* Rh3Ir (space group Pm-3m): HSE06 E_form -0.01 eV/atom
* BaLuCu2Ge2 (space group P-3m1): MS2 (remark: doubtful: it includes the strain energy of another functional's geometry) E_form -0.55 eV/atom
* ZrCuAl (space group P6_3/mmc, #194): PBEsol E_form -0.38 eV/atom
* Hf2ZrZn3Al6 (space group C2/m, #12): HSE06 E_form -0.46 eV/atom
* Fe4ZnGa3Al4 (space group Imm2, #44): PBEsol E_form -0.22 eV/atom
* Rb2TiCl2I4 (space group C2/m, #12): PET-OMat-S (machine-learned potential) E_form -1.45 eV/atom
* KSbTe2 (space group R3m, #160): OFR2 E_form -0.55 eV/atom
* TiSn2Te6 (space group P-31m, #162): LDA (remark: doubtful: it includes the strain energy of another functional's geometry) E_form -0.24 eV/atom
* Ba3Pb2SnS6 (space group C2): MACE-MPA-0 (machine-learned potential) E_form -1.28 eV/atom
* half-Heusler MgPtSb (space group F-43m, #216): r²SCAN E_form -0.78 eV/atom
* Cu2TaNbO6 (space group C2/m): r2SCAN+D3(BJ) E_form -2.18 eV/atom
* BaZnOTe (space group P3m1): HSE06 E_form -1.77 eV/atom